* amorphous InGaZnO$_4$ generated with a cooling rate of 3 K/ps, Zn atom (bonded to 4 O at 1.85 to 2.09 Å), pristine structure from quench run 5: r²SCAN (remark: such values missed their lab check; a learned potential made the glass) C_Q (e²qQ/h) of ⁶⁷Zn 26.4 MHz, quadrupole asymmetry parameter η 0.58